Calculated properties

F⁻-mediated splitting of Ti(OH)3-OTi(OH)3 (TiO2 model cluster) at its Ti–O bond under aqueous conditions, 2 additional explicit waters, etchant concentration 1 mol/L, via initial coordination of the entering group to the metal
functional: ωB97M-V/SMD//B3LYP-D4
remark: this method missed its lab check; the metal has fewer neighbors than in many solids, so may react far more easily than its film; the metal may hold too few waters; ωB97M-V's barriers on metals are below measured ones; forms with a further bridge, which can be much lower, were left out
gas-phase electronic part of the Gibbs energy barrier at 25 °C: 0.2 kJ/mol
continuum solvation part of the Gibbs energy barrier at 25 °C: 47.6 kJ/mol
zero-point part of the Gibbs energy barrier at 25 °C: -7.6 kJ/mol
thermal enthalpy part of the Gibbs energy barrier at 25 °C: -2.1 kJ/mol
entropic (-TΔS) part of the Gibbs energy barrier at 25 °C: 3.3 kJ/mol